First-principles data

Os2O2BrCl3 (C2) was studied in MACE-MPA-0 (machine-learned potential) (remark: doubtful: it includes the strain energy of another functional's geometry), where its E_f equals -0.8 eV per atom.
Within HSE, Cu4ZrS4 (#121) is found to have an E_f of -0.8 eV per atom.
Y3AuZn2Al2Ga (#38) was studied in GGA-PBEsol, where its E_f equals -0.6 eV per atom.
Within GGA-PBEsol, Fe4Ni3 (#160) is found to have an E_f of 0.1 eV per atom.